Q: What does r2SCAN on HSE06 geometries give for the Zn–F complex (Zn_Ga–F_N) in gallium(III) nitride (charge 0, spin 1/2, about C1 symmetry, nucleus: N with 4 Ga at 1.93 to 1.95 Å, 1.95 Å from the atom with the most spin) (remark: this charge is never the stable one)?
A: The quadrupolar coupling constant CQ for nitrogen-14 is 0.14 MHz and the atomic spin population (Voronoi partitioning) is 0.077 electrons.